Relaxed structures from a DFT study of an adlayer of chd on Al/Ru-terminated RuAl(110)

They can include metastable forms and reference structures, such as a clean host or a free molecule. Learned potentials proposed many of the starting structures, and made any amorphous part.

A slab (Al56C24H32Ru56), relaxed in rev-vdW-DF2 with the first 56 atoms held:
168
Lattice="14.6617 0 0 -4.8872 12.0953 0 0 0 25" pbc="T T F"
Al 3.665 0 6
Al 10.996 0 6
Ru 1.222 0.864 6
Ru 8.553 0.864 6
Al 6.109 1.728 6
Al 13.44 1.728 6
Ru 3.665 2.592 6
Ru 10.996 2.592 6
Al 1.222 3.456 6
Al 8.553 3.456 6
Ru -1.222 4.32 6
Ru 6.109 4.32 6
Al 3.665 5.184 6
Al 10.996 5.184 6
Ru 1.222 6.048 6
Ru 8.553 6.048 6
Al -1.222 6.912 6
Al 6.109 6.912 6
Ru 3.665 7.776 6
Ru 10.996 7.776 6
Al 1.222 8.639 6
Al 8.553 8.639 6
Ru -1.222 9.503 6
Ru 6.109 9.503 6
Al -3.665 10.367 6
Al 3.665 10.367 6
Ru 1.222 11.231 6
Ru 8.553 11.231 6
Al 0 0 8.116
Al 7.331 0 8.116
Ru 4.887 0.864 8.116
Ru 12.218 0.864 8.116
Al 2.444 1.728 8.116
Al 9.774 1.728 8.116
Ru 0 2.592 8.116
Ru 7.331 2.592 8.116
Al 4.887 3.456 8.116
Al 12.218 3.456 8.116
Ru 2.444 4.32 8.116
Ru 9.774 4.32 8.116
Al 0 5.184 8.116
Al 7.331 5.184 8.116
Ru -2.444 6.048 8.116
Ru 4.887 6.048 8.116
Al 2.444 6.912 8.116
Al 9.774 6.912 8.116
Ru 0 7.776 8.116
Ru 7.331 7.776 8.116
Al -2.444 8.639 8.116
Al 4.887 8.639 8.116
Ru 2.444 9.503 8.116
Ru 9.774 9.503 8.116
Al 0 10.367 8.116
Al 7.331 10.367 8.116
Ru -2.444 11.231 8.116
Ru 4.887 11.231 8.116
Al 3.696 0.024 10.215
Al 11.025 0.021 10.213
Ru 1.23 0.853 10.226
Ru 8.559 0.851 10.224
Ru 3.662 2.59 10.202
Ru 10.989 2.593 10.199
Al 1.205 3.428 10.221
Al 8.535 3.43 10.212
Ru -1.218 4.325 10.198
Ru 6.112 4.328 10.2
Al 3.665 5.184 10.166
Al 10.997 5.184 10.167
Ru 1.219 6.04 10.2
Ru 8.549 6.042 10.2
Al -1.204 6.937 10.211
Al 6.126 6.94 10.22
Ru 3.669 7.777 10.202
Ru 11.003 7.775 10.199
Ru -1.229 9.517 10.224
Ru 6.101 9.515 10.226
Al -3.695 10.347 10.214
Al 3.634 10.343 10.215
Ru 1.222 11.231 10.221
Ru 8.552 11.232 10.22
Al 6.126 1.731 10.305
Al 13.45 1.726 10.307
Al 1.204 8.636 10.305
Al 8.541 8.641 10.307
Al 4.913 3.434 12.221
Al 12.234 3.437 12.215
Ru 12.19 6.033 12.25
Al 2.417 6.935 12.222
Al 9.76 6.933 12.218
Al 2.449 1.736 12.34
Al 9.787 1.726 12.324
Ru 2.489 4.333 12.255
Ru 9.805 4.338 12.251
Al 0.01 5.172 12.306
Al 7.321 5.195 12.306
Ru 4.842 6.036 12.254
Al -2.457 8.643 12.326
Al 4.88 8.634 12.339
Al 0.014 10.381 12.286
Al 7.341 10.381 12.285
Ru -2.438 11.237 12.255
Ru 4.883 11.227 12.255
Al 2.429 12.083 12.286
Al 9.765 12.082 12.285
Ru 4.879 0.904 12.543
Ru 12.197 0.892 12.538
Ru 0.02 2.638 12.514
Ru 7.381 2.66 12.502
Ru -0.05 7.707 12.504
Ru 7.307 7.729 12.513
Ru 2.452 9.464 12.543
Ru 9.794 9.474 12.537
H 5.17 4.63 14.34
H 2.172 5.746 14.336
H 12.639 4.777 14.426
H 9.382 5.635 14.395
C 5.994 0.965 14.521
C 1.335 9.406 14.52
C 13.146 0.995 14.56
C -0.323 1.859 14.571
C 7.124 1.907 14.558
C -0.448 3.274 14.644
C 6.902 3.311 14.633
C 0.435 7.058 14.634
C 7.775 7.1 14.645
C 0.208 8.46 14.559
C 7.636 8.515 14.569
C 8.82 9.391 14.552
C 4.653 1.419 14.696
C 11.838 1.546 14.666
H 10.79 3.455 14.713
C 10.133 8.852 14.673
C 2.677 8.956 14.696
H 11.212 6.964 14.797
H 1.074 10.418 14.838
H 1.365 12.048 14.84
H 0.602 1.391 14.921
H 8.075 1.502 14.918
H -0.744 8.862 14.92
H 6.706 8.973 14.919
H 8.646 10.41 14.901
H 8.42 12.073 14.922
H 3.458 3.214 14.989
H 0.433 3.801 15.025
H 7.746 3.895 15.011
H -0.406 6.471 15.014
H 6.9 6.566 15.028
H 3.878 7.166 14.995
H 3.949 0.676 15.085
H 11.072 0.864 15.051
C 5.542 3.855 15.06
C 12.897 3.91 15.083
C 1.797 6.518 15.059
C 9.1 6.477 15.077
H -3.771 9.545 15.055
H 3.379 9.702 15.085
C 11.667 2.968 15.188
C 10.306 7.442 15.223
C 4.434 2.799 15.304
C 2.9 7.577 15.306
H 5.686 4.425 15.997
H 1.656 5.944 15.994
H -1.592 4.363 16.076
H 8.931 5.986 16.053
H 11.401 2.869 16.258
H 10.517 7.564 16.303
H 4.356 2.636 16.396
H 2.973 7.742 16.399

A slab (Al56C24H32Ru56), relaxed in rev-vdW-DF2 with the first 56 atoms held:
168
Lattice="14.6617 0 0 -4.8872 12.0953 0 0 0 25" pbc="T T F"
Al 3.665 0 6
Al 10.996 0 6
Ru 1.222 0.864 6
Ru 8.553 0.864 6
Al 6.109 1.728 6
Al 13.44 1.728 6
Ru 3.665 2.592 6
Ru 10.996 2.592 6
Al 1.222 3.456 6
Al 8.553 3.456 6
Ru -1.222 4.32 6
Ru 6.109 4.32 6
Al 3.665 5.184 6
Al 10.996 5.184 6
Ru 1.222 6.048 6
Ru 8.553 6.048 6
Al -1.222 6.912 6
Al 6.109 6.912 6
Ru 3.665 7.776 6
Ru 10.996 7.776 6
Al 1.222 8.639 6
Al 8.553 8.639 6
Ru -1.222 9.503 6
Ru 6.109 9.503 6
Al -3.665 10.367 6
Al 3.665 10.367 6
Ru 1.222 11.231 6
Ru 8.553 11.231 6
Al 0 0 8.116
Al 7.331 0 8.116
Ru 4.887 0.864 8.116
Ru 12.218 0.864 8.116
Al 2.444 1.728 8.116
Al 9.774 1.728 8.116
Ru 0 2.592 8.116
Ru 7.331 2.592 8.116
Al 4.887 3.456 8.116
Al 12.218 3.456 8.116
Ru 2.444 4.32 8.116
Ru 9.774 4.32 8.116
Al 0 5.184 8.116
Al 7.331 5.184 8.116
Ru -2.444 6.048 8.116
Ru 4.887 6.048 8.116
Al 2.444 6.912 8.116
Al 9.774 6.912 8.116
Ru 0 7.776 8.116
Ru 7.331 7.776 8.116
Al -2.444 8.639 8.116
Al 4.887 8.639 8.116
Ru 2.444 9.503 8.116
Ru 9.774 9.503 8.116
Al 0 10.367 8.116
Al 7.331 10.367 8.116
Ru -2.444 11.231 8.116
Ru 4.887 11.231 8.116
Al 3.697 0.023 10.191
Al 11.027 0.023 10.194
Ru 1.227 0.85 10.225
Ru 8.557 0.85 10.226
Ru 3.654 2.594 10.203
Ru 10.985 2.593 10.202
Al 1.196 3.43 10.231
Al 8.527 3.431 10.232
Ru -1.216 4.325 10.205
Ru 6.116 4.324 10.206
Al 3.666 5.183 10.162
Al 10.994 5.182 10.164
Ru 1.216 6.043 10.206
Ru 8.546 6.044 10.206
Al -1.194 6.938 10.23
Al 6.136 6.937 10.231
Ru 3.677 7.773 10.203
Ru 11.008 7.772 10.204
Ru -1.227 9.517 10.226
Ru 6.104 9.517 10.225
Al -3.697 10.343 10.193
Al 3.635 10.344 10.192
Ru 1.222 11.231 10.222
Ru 8.553 11.232 10.222
Al 6.106 1.722 10.303
Al 13.438 1.722 10.304
Al 1.225 8.645 10.303
Al 8.556 8.645 10.303
Al 4.902 3.414 12.225
Al 12.232 3.417 12.222
Ru 4.857 5.998 12.25
Ru 12.191 6.002 12.248
Al 2.428 6.953 12.226
Al 9.759 6.95 12.227
Ru -2.442 11.234 12.225
Ru 4.884 11.229 12.225
Al 7.307 0.019 12.283
Al 14.642 0.015 12.283
Al 2.419 1.764 12.322
Al 9.754 1.758 12.32
Ru 2.475 4.369 12.25
Ru 9.806 4.366 12.255
Al -2.424 8.609 12.322
Al 4.908 8.604 12.32
Al 0.022 10.349 12.282
Al 7.349 10.352 12.283
Al 0.002 5.182 12.358
Al 7.332 5.183 12.361
Ru 4.808 0.848 12.529
Ru 12.146 0.852 12.53
Ru -0.017 2.624 12.529
Ru 7.315 2.625 12.53
Ru 0.013 7.742 12.532
Ru 7.344 7.742 12.53
Ru 2.521 9.518 12.53
Ru 9.847 9.516 12.53
H 3.863 3.711 14.316
H 11.134 3.695 14.334
H 3.44 6.645 14.321
H 10.765 6.645 14.32
C -0.373 1.634 14.532
C 6.964 1.605 14.522
C 0.361 8.774 14.52
C 7.685 8.771 14.518
C 5.667 0.9 14.56
C 13.001 0.914 14.564
C 4.439 1.614 14.645
C 11.764 1.612 14.646
C 10.209 8.75 14.648
C 2.885 8.751 14.648
C 1.661 9.472 14.561
C 8.985 9.47 14.56
C 7.013 3.02 14.7
C -0.34 3.051 14.694
C 0.302 7.36 14.704
C 7.627 7.357 14.703
H 0.504 1.048 14.827
H 7.835 1.005 14.809
H -0.509 9.38 14.802
H 6.816 9.377 14.8
H 3.594 1.038 15.036
H 10.925 1.026 15.034
H -1.602 4.798 14.99
H -3.605 9.321 15.039
H 3.732 9.323 15.04
H 1.651 10.49 14.954
H 8.975 10.488 14.952
H 0.795 11.978 14.954
H 8.14 11.991 14.956
C 4.423 3.08 15.056
C 11.728 3.078 15.059
H 7.963 3.415 15.077
H 0.603 3.46 15.071
H 5.783 4.777 15.07
H 1.518 5.599 15.093
H 8.843 5.596 15.095
H -0.651 6.971 15.078
H 6.674 6.969 15.076
C 2.89 7.285 15.061
C 10.215 7.283 15.06
C 5.809 3.705 15.336
C 13.106 3.74 15.306
C 1.5 6.673 15.349
C 8.825 6.671 15.348
H 11.137 3.149 15.991
H 3.809 3.171 15.97
H 3.508 7.191 15.973
H 10.834 7.189 15.971
H 5.985 3.666 16.43
H -1.375 3.756 16.399
H 1.325 6.724 16.442
H 8.65 6.726 16.441

A slab (Al56C24H32Ru56), relaxed in rev-vdW-DF2 with the first 56 atoms held:
168
Lattice="14.6617 0 0 -4.8872 12.0953 0 0 0 25" pbc="T T F"
Al 3.665 0 6
Al 10.996 0 6
Ru 1.222 0.864 6
Ru 8.553 0.864 6
Al 6.109 1.728 6
Al 13.44 1.728 6
Ru 3.665 2.592 6
Ru 10.996 2.592 6
Al 1.222 3.456 6
Al 8.553 3.456 6
Ru -1.222 4.32 6
Ru 6.109 4.32 6
Al 3.665 5.184 6
Al 10.996 5.184 6
Ru 1.222 6.048 6
Ru 8.553 6.048 6
Al -1.222 6.912 6
Al 6.109 6.912 6
Ru 3.665 7.776 6
Ru 10.996 7.776 6
Al 1.222 8.639 6
Al 8.553 8.639 6
Ru -1.222 9.503 6
Ru 6.109 9.503 6
Al -3.665 10.367 6
Al 3.665 10.367 6
Ru 1.222 11.231 6
Ru 8.553 11.231 6
Al 0 0 8.116
Al 7.331 0 8.116
Ru 4.887 0.864 8.116
Ru 12.218 0.864 8.116
Al 2.444 1.728 8.116
Al 9.774 1.728 8.116
Ru 0 2.592 8.116
Ru 7.331 2.592 8.116
Al 4.887 3.456 8.116
Al 12.218 3.456 8.116
Ru 2.444 4.32 8.116
Ru 9.774 4.32 8.116
Al 0 5.184 8.116
Al 7.331 5.184 8.116
Ru -2.444 6.048 8.116
Ru 4.887 6.048 8.116
Al 2.444 6.912 8.116
Al 9.774 6.912 8.116
Ru 0 7.776 8.116
Ru 7.331 7.776 8.116
Al -2.444 8.639 8.116
Al 4.887 8.639 8.116
Ru 2.444 9.503 8.116
Ru 9.774 9.503 8.116
Al 0 10.367 8.116
Al 7.331 10.367 8.116
Ru -2.444 11.231 8.116
Ru 4.887 11.231 8.116
Ru 1.219 0.874 10.22
Ru 8.549 0.873 10.211
Al 6.086 1.71 10.219
Al 13.419 1.71 10.213
Ru 3.665 2.595 10.214
Ru 11.001 2.593 10.235
Al 1.244 3.471 10.2
Al 8.579 3.48 10.239
Ru -1.219 4.317 10.206
Ru 6.109 4.312 10.209
Ru 1.22 6.039 10.192
Ru 8.55 6.039 10.236
Al -1.229 6.905 10.231
Al 6.083 6.885 10.226
Ru 3.664 7.788 10.195
Ru 11.008 7.779 10.191
Al 1.198 8.626 10.171
Al 8.559 8.64 10.184
Ru -1.238 9.511 10.196
Ru 6.106 9.49 10.202
Al -3.65 10.391 10.223
Al 3.694 10.4 10.222
Ru 1.231 11.222 10.204
Ru 8.559 11.234 10.193
Al 3.669 0.011 10.303
Al 3.669 5.181 10.305
Al 10.997 5.179 10.256
Al 6.1 12.088 10.307
Ru 0.018 2.602 12.25
Al 2.455 6.877 12.206
Al 9.782 6.951 12.224
Ru 2.404 9.463 12.226
Al -0.032 10.392 12.225
Al 7.33 10.375 12.209
Al 0.001 0.004 12.318
Al 2.462 1.716 12.274
Al 9.785 1.727 12.259
Ru 7.336 2.57 12.259
Al 12.25 3.402 12.274
Al 4.877 3.462 12.272
Al -0.019 5.199 12.311
Al 7.292 5.185 12.29
Ru 0.028 7.802 12.285
Ru 7.339 7.79 12.271
Al -2.431 8.623 12.327
Al 4.87 8.649 12.328
Ru 9.772 9.493 12.27
Al 2.448 12.07 12.327
Ru 12.192 6.03 12.413
Ru 12.244 0.818 12.53
Ru 4.929 0.867 12.519
Ru 2.389 4.315 12.524
Ru 4.872 6.095 12.53
Ru -2.449 11.191 12.523
Ru 4.88 11.196 12.534
Ru 9.744 4.355 12.776
C 10.979 5.653 14.301
H 12.093 6.01 14.311
H 1.202 7.1 14.327
H 0.97 10.101 14.311
C 2.779 0.12 14.514
H 6.868 8.999 14.472
C 5.303 0.11 14.649
C 12.657 0.139 14.646
C 11.36 0.722 14.567
C 4.075 0.823 14.553
C 10.871 4.241 14.628
C 3.227 4.42 14.563
C 1.959 5.063 14.631
C 4.483 5.193 14.55
H 8.024 6.808 14.631
H 8.754 10.288 14.586
C 5.262 11.979 14.586
C 8.5 4.702 14.657
C 4.458 6.612 14.675
C 5.356 10.562 14.659
C -2.162 10.802 14.699
H 1.906 0.725 14.786
H 11.765 3.633 14.803
C 9.552 3.744 14.847
H 7.488 4.291 14.773
H 10.191 7.621 14.826
H 3.094 8.305 14.83
H 9.231 0.363 14.942
H 11.235 1.74 14.937
H 4.057 1.845 14.937
H 5.371 4.647 14.885
H 6.145 0.684 15.047
H 13.443 0.799 15.026
H 3.296 3.402 14.95
H 1.142 4.445 15.016
C 1.857 6.527 15.039
H 4.469 10.054 15.05
H 9.356 2.712 15.14
H 5.373 7.069 15.065
H -0.944 9.046 15.105
C 6.66 9.9 15.097
H -3.116 10.405 15.063
C 0.424 10.737 15.056
C 7.927 10.798 15.133
C 8.66 6.108 15.217
C 10.123 6.576 15.178
C 3.2 7.278 15.229
C -0.963 10.123 15.348
H 1.297 6.571 15.99
H 1.048 10.638 15.964
H 6.49 9.499 16.114
H 10.556 6.557 16.195
H 8.276 10.861 16.181
H 8.269 6.129 16.252
H 3.374 7.393 16.316
H -1.14 10.188 16.441

A slab (Al56C24H32Ru56), relaxed in rev-vdW-DF2 with the first 56 atoms held:
168
Lattice="14.6617 0 0 -4.8872 12.0953 0 0 0 25" pbc="T T F"
Al 3.665 0 6
Al 10.996 0 6
Ru 1.222 0.864 6
Ru 8.553 0.864 6
Al 6.109 1.728 6
Al 13.44 1.728 6
Ru 3.665 2.592 6
Ru 10.996 2.592 6
Al 1.222 3.456 6
Al 8.553 3.456 6
Ru -1.222 4.32 6
Ru 6.109 4.32 6
Al 3.665 5.184 6
Al 10.996 5.184 6
Ru 1.222 6.048 6
Ru 8.553 6.048 6
Al -1.222 6.912 6
Al 6.109 6.912 6
Ru 3.665 7.776 6
Ru 10.996 7.776 6
Al 1.222 8.639 6
Al 8.553 8.639 6
Ru -1.222 9.503 6
Ru 6.109 9.503 6
Al -3.665 10.367 6
Al 3.665 10.367 6
Ru 1.222 11.231 6
Ru 8.553 11.231 6
Al 0 0 8.116
Al 7.331 0 8.116
Ru 4.887 0.864 8.116
Ru 12.218 0.864 8.116
Al 2.444 1.728 8.116
Al 9.774 1.728 8.116
Ru 0 2.592 8.116
Ru 7.331 2.592 8.116
Al 4.887 3.456 8.116
Al 12.218 3.456 8.116
Ru 2.444 4.32 8.116
Ru 9.774 4.32 8.116
Al 0 5.184 8.116
Al 7.331 5.184 8.116
Ru -2.444 6.048 8.116
Ru 4.887 6.048 8.116
Al 2.444 6.912 8.116
Al 9.774 6.912 8.116
Ru 0 7.776 8.116
Ru 7.331 7.776 8.116
Al -2.444 8.639 8.116
Al 4.887 8.639 8.116
Ru 2.444 9.503 8.116
Ru 9.774 9.503 8.116
Al 0 10.367 8.116
Al 7.331 10.367 8.116
Ru -2.444 11.231 8.116
Ru 4.887 11.231 8.116
Al 3.694 0.022 10.212
Al 11.026 0.024 10.211
Ru 1.227 0.852 10.224
Ru 8.559 0.853 10.224
Ru 3.657 2.593 10.199
Ru 10.988 2.593 10.2
Al 1.203 3.429 10.218
Al 8.533 3.43 10.221
Ru -1.218 4.326 10.198
Ru 6.112 4.327 10.198
Al 3.665 5.185 10.169
Al 10.996 5.185 10.169
Ru 1.218 6.042 10.199
Ru 8.549 6.043 10.199
Al -1.203 6.939 10.22
Al 6.127 6.94 10.218
Ru 3.672 7.777 10.2
Ru 11.003 7.776 10.2
Ru -1.23 9.516 10.225
Ru 6.102 9.517 10.224
Al -3.697 10.345 10.212
Al 3.634 10.347 10.212
Ru 1.221 11.232 10.22
Ru 8.552 11.232 10.22
Al 6.12 1.728 10.307
Al 13.45 1.727 10.308
Al 1.21 8.641 10.307
Al 8.54 8.641 10.308
Al 4.903 3.436 12.214
Al 12.237 3.434 12.214
Al 2.427 6.934 12.216
Al 9.755 6.936 12.216
Al 2.449 1.732 12.329
Al 9.777 1.737 12.332
Ru 2.476 4.337 12.255
Ru 9.81 4.338 12.256
Al -0.002 5.185 12.306
Al 7.332 5.182 12.306
Ru 4.855 6.033 12.255
Ru 12.182 6.031 12.256
Al -2.449 8.633 12.333
Al 4.879 8.639 12.33
Al 0.011 10.379 12.285
Al 7.344 10.379 12.287
Ru -2.446 11.23 12.251
Ru 4.889 11.235 12.251
Al 2.432 12.085 12.285
Al 9.76 12.084 12.286
Ru 4.864 0.893 12.537
Ru 12.194 0.897 12.541
Ru 0.029 2.643 12.512
Ru 7.353 2.642 12.513
Ru -0.026 7.726 12.513
Ru 7.298 7.723 12.513
Ru 2.463 9.476 12.537
Ru 9.796 9.471 12.542
H 12.605 4.742 14.374
H 5.297 4.765 14.408
H 2.052 5.627 14.404
H 9.399 5.645 14.367
C 5.824 0.991 14.555
C 13.18 0.991 14.552
C -0.3 1.87 14.569
C 7.013 1.86 14.568
C -0.443 3.284 14.641
C 6.883 3.275 14.642
C 0.447 7.095 14.644
C 7.771 7.086 14.643
C 0.303 8.508 14.569
C 7.622 8.5 14.569
C 1.484 9.388 14.552
C 8.799 9.384 14.55
C 4.514 1.538 14.667
C 11.866 1.526 14.675
H 3.453 3.438 14.738
C 2.798 8.854 14.673
C 10.115 8.855 14.68
H 10.78 3.409 14.8
H 3.881 6.968 14.772
H 11.213 6.982 14.84
H 0.63 1.415 14.923
H 7.94 1.397 14.921
H -0.628 8.963 14.921
H 6.69 8.95 14.923
H 1.305 10.406 14.902
H 8.614 10.402 14.898
H 1.104 12.07 14.914
H 8.472 12.069 14.905
H 0.43 3.822 15.024
H 7.761 3.805 15.024
H 6.901 6.545 15.025
H -0.427 6.557 15.024
H 11.111 0.832 15.06
H 3.751 0.853 15.051
C 5.563 3.907 15.076
C 12.891 3.907 15.065
C 1.772 6.476 15.078
C 9.101 6.47 15.065
H 3.554 9.549 15.056
H -3.795 9.553 15.063
C 11.691 2.937 15.223
C 4.342 2.956 15.197
C 2.98 7.442 15.214
C 10.291 7.449 15.24
H -1.604 4.411 16.035
H 8.937 5.951 16.028
H 5.733 4.377 16.062
H 1.605 5.995 16.06
H 11.488 2.817 16.304
H 4.096 2.85 16.271
H 3.206 7.557 16.291
H 10.469 7.58 16.325

A slab (Al56C30H40Ru56), relaxed in rev-vdW-DF2 with the first 56 atoms held:
182
Lattice="14.6617 0 0 -4.8872 12.0953 0 0 0 25" pbc="T T F"
Al 3.665 0 6
Al 10.996 0 6
Ru 1.222 0.864 6
Ru 8.553 0.864 6
Al 6.109 1.728 6
Al 13.44 1.728 6
Ru 3.665 2.592 6
Ru 10.996 2.592 6
Al 1.222 3.456 6
Al 8.553 3.456 6
Ru -1.222 4.32 6
Ru 6.109 4.32 6
Al 3.665 5.184 6
Al 10.996 5.184 6
Ru 1.222 6.048 6
Ru 8.553 6.048 6
Al -1.222 6.912 6
Al 6.109 6.912 6
Ru 3.665 7.776 6
Ru 10.996 7.776 6
Al 1.222 8.639 6
Al 8.553 8.639 6
Ru -1.222 9.503 6
Ru 6.109 9.503 6
Al -3.665 10.367 6
Al 3.665 10.367 6
Ru 1.222 11.231 6
Ru 8.553 11.231 6
Al 0 0 8.116
Al 7.331 0 8.116
Ru 4.887 0.864 8.116
Ru 12.218 0.864 8.116
Al 2.444 1.728 8.116
Al 9.774 1.728 8.116
Ru 0 2.592 8.116
Ru 7.331 2.592 8.116
Al 4.887 3.456 8.116
Al 12.218 3.456 8.116
Ru 2.444 4.32 8.116
Ru 9.774 4.32 8.116
Al 0 5.184 8.116
Al 7.331 5.184 8.116
Ru -2.444 6.048 8.116
Ru 4.887 6.048 8.116
Al 2.444 6.912 8.116
Al 9.774 6.912 8.116
Ru 0 7.776 8.116
Ru 7.331 7.776 8.116
Al -2.444 8.639 8.116
Al 4.887 8.639 8.116
Ru 2.444 9.503 8.116
Ru 9.774 9.503 8.116
Al 0 10.367 8.116
Al 7.331 10.367 8.116
Ru -2.444 11.231 8.116
Ru 4.887 11.231 8.116
Ru 8.555 0.861 10.201
Ru 3.665 2.592 10.225
Ru 10.992 2.591 10.196
Al 8.517 3.442 10.197
Ru -1.218 4.303 10.194
Ru 6.086 4.349 10.226
Al 11.002 5.188 10.183
Ru 8.562 6.034 10.205
Ru 1.233 6.056 10.187
Al -1.236 6.906 10.17
Ru 3.671 7.77 10.207
Ru 10.972 7.79 10.191
Al 1.236 8.655 10.171
Ru -1.212 9.503 10.199
Ru 6.113 9.505 10.218
Al 3.675 10.377 10.215
Ru 8.554 11.225 10.233
Ru 1.216 11.256 10.2
Al 3.647 0.001 10.259
Ru 1.209 0.882 10.253
Al 13.435 1.724 10.286
Al 6.127 1.755 10.273
Al 1.243 3.463 10.261
Al 3.661 5.189 10.282
Al 6.12 6.919 10.265
Al 8.551 8.64 10.252
Al -3.656 10.39 10.251
Al 6.119 12.089 10.272
Al 7.351 0.002 12.249
Al 9.769 1.691 12.242
Ru 9.775 4.311 12.246
Al -0.012 5.229 12.185
Ru 0.021 7.786 12.222
Al -2.444 8.634 12.207
Al 14.62 0.048 12.308
Al 2.45 1.7 12.285
Al 12.194 3.419 12.255
Al 4.863 3.497 12.275
Al 7.317 5.181 12.268
Ru 12.2 6.062 12.25
Al 2.457 6.872 12.278
Al 9.766 6.922 12.341
Al 4.872 8.65 12.271
Ru 2.39 9.481 12.262
Al 7.351 10.319 12.286
Al -0.015 10.418 12.304
Ru 4.925 0.867 12.424
Ru 7.369 7.713 12.417
Ru 12.207 0.806 12.478
Ru 7.397 2.593 12.504
Ru -0.018 2.696 12.522
Ru 2.427 4.272 12.493
Ru 4.898 6.106 12.541
Ru 9.843 9.506 12.473
Ru -2.445 11.175 12.468
Ru 4.897 11.172 12.479
C 9.886 0.441 14.245
C 0.028 4.26 14.231
H -1.804 7.908 14.216
H 9.004 1.081 14.289
C 5.038 1.986 14.343
C 6.185 2.89 14.313
H -0.781 5.016 14.288
C 5.149 7.535 14.303
C 11.153 1.177 14.407
H 5.916 3.935 14.427
C 1.393 4.787 14.414
C 6.535 8.012 14.41
C -4.246 10.688 14.438
H 4.379 8.314 14.454
C -1.837 10.117 14.493
C 5.156 0.597 14.615
H 4.098 2.472 14.556
H 7.551 4.917 14.607
C 7.598 7.106 14.631
H 6.666 9.054 14.649
C 10.057 9.315 14.634
C -2.856 11.111 14.565
H 2.134 11.533 14.562
C 12.34 0.45 14.689
H 2.389 1.683 14.651
H 11.072 2.237 14.682
C -0.326 2.943 14.668
C 2.434 3.869 14.709
H 1.481 5.841 14.703
H 7.744 10.396 14.702
C 4.882 11.182 14.706
H 9.674 11.459 14.669
C 7.44 2.407 14.782
C 4.837 6.211 14.757
H -0.837 10.435 14.794
H 13.282 2.84 14.943
H 4.248 0.153 15.021
H 8.537 7.533 14.964
C -2.131 8.69 14.953
H 9.054 9.175 15.038
H 3.879 10.854 14.989
H -2.656 12.07 15.042
H 13.176 1.031 15.06
H 8.165 3.153 15.123
H 3.343 4.306 15.119
H 3.802 6.079 15.085
H 10.829 7.377 15.249
C 6.442 0.081 15.253
C 2.092 2.507 15.322
C 7.303 5.76 15.274
C 11.073 8.448 15.358
C 7.339 11.182 15.359
C 0.62 2.324 15.673
C 7.308 1.233 15.757
H 0.407 1.254 15.836
C 5.854 5.679 15.763
H -1.472 8.487 15.817
C 5.913 10.843 15.768
H 8.278 0.862 16.111
H 5.611 4.668 16.122
H 7.986 5.636 16.134
H 5.833 9.806 16.125
H 1.296 11.513 16.099
H 2.697 2.371 16.237
H 7.987 11.172 16.255
H 10.972 8.685 16.437
H 6.809 1.666 16.65
H 0.423 2.822 16.645
H 5.652 11.473 16.645
H 5.766 6.335 16.655
